Simulation summary

We ran r2SCAN meta-GGA on orthorhombic B1 Pt3 (P222$_{1}$) and found that its formation energy is -0.24 eV/atom.
We ran r2SCAN meta-GGA on tetragonal Ga1 Mg1 Sn2 (P4/mmm) and found that its interband ε2 (3 eV) is 9.6 and its interband ε2 (5 eV) is 2.0.
When trigonal Br9 Ca1 Cs3 Mg2 (P$\bar{3}$m1) is calculated with r2SCAN+rVV10, the calculated least direct gap is 4.48 eV.
When cubic Co1 Cu1 Ge1 Ni1 (F$\bar{4}$3m) is calculated with r2SCAN meta-GGA, the unscreened plasma energy of free electrons is 4.90 eV, the lowest plasmon is 16.38 eV, the plasmonic quality −ε1/ε2 at 633 nm is 0.33, the sunlight absorbed by an opaque piece is 41 %, the daylight through a 10 nm film is 31 % and the mean interband ε2 from 800 to 2500 nm is 28.
We ran r2SCAN meta-GGA on tetragonal Ba1 Ge2 Rh2 (I4/mmm) and found that its electrons per atom (filled shells, Ge 4p) is 3.0 and its band centre from the Fermi level (filled shells, Ge 4p) is -3.26 eV.
We ran r2SCAN meta-GGA on CaMg2Al (Cmcm) and found that its plasma frequency is 4.13 eV, its rms Fermi velocity is 5.92 ×10⁵ m/s, its resistivity times mean free path is 18.3 ×10⁻¹⁶ Ω m², its lowest plasma frequency is 3.89 eV, its highest plasma frequency is 4.39 eV and its resistivity times mean free path along best axis is 17.4 ×10⁻¹⁶ Ω m².
When tetragonal As3 Ir4 La2 Zn1 (P$\bar{4}$m2) is calculated with r2SCAN meta-GGA, the volume is 18.5 Å³/atom.
When rhombohedral O12 Sc6 U1 (R$\bar{3}$) is calculated with r2SCAN meta-GGA, the nearest neighbours (Sc–O) is 2.07 Å and the nearest neighbours (U–O) is 2.07 Å.
We ran r2SCAN+rVV10 on triclinic C$_{10}$H$_{18}$CuN$_{4}$O$_{14}$P$_{4}$ (P$\bar{1}$) and found that its nearest neighbours (Cu–O) is 1.92 Å.
When tetragonal Cu1 Li1 O2 Se2 Tb2 (P$\bar{4}$m2) is calculated with r2SCAN meta-GGA, the electrons per atom (filled shells, Tb 5d) is 1.3, the band centre from the valence band top (filled shells, Tb 5d) is -4.14 eV, the electrons per atom (filled shells, Cu 3d) is 9.8, the band centre from the valence band top (filled shells, Cu 3d) is -1.79 eV, the electrons per atom (filled shells, O 2p) is 4.8 and the band centre from the valence band top (filled shells, O 2p) is -3.84 eV.
We ran r2SCAN meta-GGA on BaVSbO6 (P-31c) and found that its field gradient Vzz (O) is 5.27 ×10²¹ V/m², its field gradient's asymmetry (O) is 0.35, its quadrupole coupling size (O) is 3.26 MHz and its highest NQR line (O) is 0.955 MHz.
When PaBr4 (I41/amd) is calculated with r2SCAN+rVV10 shifted to the HSE06 gap, the onset of direct absorption at 1 per μm is 3.56 eV, the calculated onset above band gap is 0.54 eV, the onset of direct absorption at 10 per μm is 4.94 eV, the direct absorption at 589 nm is 0.00 per μm and the efficiency of an ideal solar cell 0.5 μm thick by direct absorption is 1.4 %.